Simulation summary

Ti₅Ru₄Pd in #123, (110) face, 8.7 Å film / EV93 / average DOS within approximately ±0.2 eV of the Fermi level 0.721 states/eV per atom